Computed values

MS-PBEl gives Te-site Cl (ClTe) (site 2 of 2) in trigonal Ta2MoSe4Te2 (P3m1, No. 156) (1 in 8) (remark: doubtful: it includes the strain energy of another functional's geometry) a ΔE_sub of 0.13 eV. PET-OMat-S+D3(BJ) (machine-learned potential) predicts that Ag-site Hg (HgAg) in stannite-type silver zinc tin sulfide (1 in 8) has a ΔE_sub of 0.39 eV. r2SCAN+D3(BJ) gives Ta-site Ti (TiTa) (site 1 of 4) in monoclinic Ta5Nb2MoC8 (C2/m, No. 12) (1 in 10) a ΔE_sub of -0.99 eV. r²SCAN predicts that Na-site Li (LiNa) in cubic Fr2NaTlCl6 (Fm-3m, No. 225) (1 in 4) has a ΔE_sub of 0.26 eV.